Formula  Theory  r(Ti···C) of the scissile bond in the transition structure [Å]  Absolute value of the transition-state imaginary frequency, frozen slab [1/cm]  Transition-state net Bader charge of the adsorbate [e]  ZPE correction to the forward barrier [eV]
ring ligand loss from adsorbed Ti(cyclo[CCHCHCHCH])Cl₃ to give TiCl₃* and cyclo[CCHCHCHCH]* on the Al termination of Al₃Ti(110)  rev-vdW-DF2  3.29  54  -2.47  -0.03